Computed values

1. diamond (carbon), As–vacancy pair, charge 0, spin 1/2, about C2h symmetry, nucleus: C with 4 C at 1.53 to 1.55 Å, 2.44 Å from the atom with the most spin, mean of 4 alike: DD-PBE0 on HSE06 geometries isotropic ¹³C hyperfine coupling a 5.41 MHz, axial ¹³C hyperfine coupling b (A∥ = a + 2b) 2.10 MHz, net spin on the atom (in its Voronoi cell) 0.013 electrons
2. 4H-silicon carbide, interstitial Ti, 4H polytype, charge +3, spin 1/2, about Cs symmetry, nucleus: C with 4 Si at 1.90 to 2.04 Å and 1 Ti at 2.06 Å, 2.06 Å from the atom with the most spin, mean of 2 alike: PBEsol on HSE06 geometries (remark: a mean over unlike nuclei or directions) isotropic ¹³C hyperfine coupling a -2.82 MHz, axial ¹³C hyperfine coupling b (A∥ = a + 2b) 5.09 MHz, net spin on the atom (in its Voronoi cell) 0.062 electrons